| Formula | Symmetry | Case | Theory | Remark | Result |
|---|---|---|---|---|---|
| Cu2O | Pn-3m | Mo substituting for Cu, 1 in 32 | r2SCAN meta-GGA | doubtful | largest spin moment on one atom 2.358 μB |
| Ni2Ag2Cu2Al9 | P3m1 | Fe substituting for Cu (site 2 of 2), 1 in 6 | GAM | doubtful: it includes the strain energy of another functional's geometry | substitution energy -0.25 eV |
| Ag2SiS3 | P2_1/c | Pt replacing Ag (4-fold site), 6.25% Pt doping | HSE06 hybrid DFT | - | calculated widest gap near the Fermi level 1.401 eV; calculated gap between filled and empty levels 1.401 eV; net spin moment of the cell 1 μB; largest spin moment on one atom 0.470 μB |
| BiAs2S4 | P1 | Ge replacing Bi (site 1 of 2), substituted fraction x = 1/4 | DD-r2SCANH | doubtful | calculated widest gap near the Fermi level 0.896 eV |